Fe<sub>2</sub>CoPd<sub>2</sub> (I4mm) by GGA-PBEsol → density 10.03 g/cm³, mean distance to the nearest neighbour 2.523 Å, lattice constant a 2.712 Å, lattice constant c 17.27 Å, mean distance from the Pd site to its 10 nearest neighbours 2.653 Å
TlLuTe2 (R-3m) by GGA-PBE → shear modulus (Hill average) 19.50 GPa, Young's modulus (Hill average) 48.57 GPa, elastic constant C11 58.24 GPa, elastic constant C12 15.86 GPa, elastic constant C13 21.18 GPa
CsYCr<sub>2</sub>O<sub>6</sub> (P4/mmm) by PET-OMat-S (machine-learned potential) → shear modulus (Hill average) 56.53 GPa, Young's modulus (Hill average) 149.0 GPa, elastic constant C11 171.2 GPa, elastic constant C12 142.9 GPa, elastic constant C13 81.12 GPa, elastic constant C33 280.1 GPa
MgBi (P-6m2), (0001) biaxial strain, ε = -2% by r²SCAN (remark: doubtful: it relaxed to a cell whose proportions differ from the given one's by over 8%) → density of states within about 0.2 eV of the Fermi level 0.532 states/eV per atom, mean Fermi velocity 9.268 10⁵ m/s, energy relative to the unstrained cell 1.750 meV/atom, mean in-plane stress, positive in tension -0.881 GPa